{"compound": "silicon", "system": "C_Si-H_i complex, charge 0, spin 1/2, about C3v symmetry, nucleus: Si with 4 Si at 2.35 to 2.36 Å, 5.68 Å from the atom with the most spin, mean of 3 alike", "method": "HSE06", "remark": "the isotropic part lacks core polarization", "A_iso(²⁹Si) [MHz]": -24.3, "²⁹Si anisotropic hyperfine parameter b (with A∥ = a + 2b) [MHz]": -2.31}